Calculated properties

## inward diffusion of O at the Si-terminated hexagonal MoSi2(10-11) surface, the most weakly bound atom of an adsorbed layer of 5.6 O atoms/nm² (4 per cell), with the others left on the surface, from its most stable site up to 2.15 Å deep to that 2.15 to 4.3 Å deep
r2SCAN+rVV10 on rescaled rev-vdW-DF2 geometries results
remark: not checked against measurements; not the effective barrier, as the route passes a lower minimum that would trap the atom
energy of the saddle point relative to the starting site, without zero-point energy: 1.86 eV